We ran r²SCAN ΔSCF on r²SCAN+rVV10 geometries on a C atom (in C13H17Hf; bonded to 3 C and Hf; one of 2 alike) of the adsorbed product of the step O-H* + Hf(MeCp)2Me(OMe) → O-Hf(MeCp)2Me* + MeOH on silanol-terminated SiO2 (α-cristobalite, (101) face) with 4.9 single ≡Si–OH sites per nm² (coverage 0.61 × 10¹⁴ cm⁻²) (remark: not checked against measurements; the product may have lower forms) and found that its core-level C 1s binding-energy shift (relative to C bonded to 3 C and Hf in gaseous Hf(MeCp)2Me(OMe)) is 0.26 eV, its initial-state part of the C 1s shift (relative to C bonded to 3 C and Hf in gaseous Hf(MeCp)2Me(OMe)) is 0.79 eV and its final-state (screening) part of the C 1s shift (relative to C bonded to 3 C and Hf in gaseous Hf(MeCp)2Me(OMe)) is -0.53 eV.